O vacancy with added H and OH near the interface of SiO2 on the polar faces of 4H-SiC, in a-SiO2 0.9 Å from interface 1, the Si-face 4H-SiC(0001)/a-SiO2 interface
functional: HISS
remark: one site in one model; a lower structure may be missing; the same calculation in HSE06 missed its lab check
(+2/+1) charge transition level above the VBM of 4H-SiC: 1.28 eV
(+1/0) charge transition level above the VBM of 4H-SiC: 2.60 eV

interstitial carbon close to the interface of Al2O3 with the (0001) face of 4H-SiC, a-Al2O3 on 4H-SiC(0001), Si face, interface 1, 3.1 Å into the Al2O3, neighbours 1 Al, 2 O at q = +2, 4 Al at q = -4
functional: HISS
remark: one site in one model; its depth differs with its charge; the same calculation in HSE06 missed its lab check
(+2/0) charge transition level above the VBM of 4H-SiC: 1.35 eV